Simulation summary

[PBEsol] Ba2TiSnO6 (barium titanium tin oxide) (P4/mmm), uniaxial [100] strain of +3%, laterally clamped: hole effective mass (harmonic mean over directions) = 1.093 m_0, energy difference ΔE with respect to the unstrained lattice = 10.51 meV per atom, uniaxial tensile stress (negative in compression) = 8.448 GPa